Mo(110) (clean surface), surface Mo atom (bonded to 10 Mo, and to N and Sn of the adsorbate; 0.2 Å above the adsorbate-free surface's top heavy atom; one of 2 alike) beside intact adsorbed Sn(NMe2)4, coverage 0.89 per nm² by RPBE ΔSCF on r2SCAN+rVV10 geometries (remark: its lab check passed, but had no case like this; at best metastable, as a reacted form is lower) → binding energy E_b of the molybdenum 3d5/2 level with respect to the Fermi energy after calibration to one experimental line 227.83 eV, ΔE_B(Mo 3d5/2) relative to the substrate line -0.06 eV